Formula & Case & Theory & Remark & ¹⁷O C_Q [MHz] \\
\hline
amorphous InGaZnO4 & O atom (bonded to 1 In, 1 Ga and 1 Zn at 1.80 to 2.18 Å), defect-free, quenched sample 1 & r2SCAN with semicore states & such values missed their lab check; a learned potential made the glass & 4.64 \\